Ba₂BiF (C2/c, no. 15) was studied in r2SCAN, where its formation energy equals -2.24 eV per atom.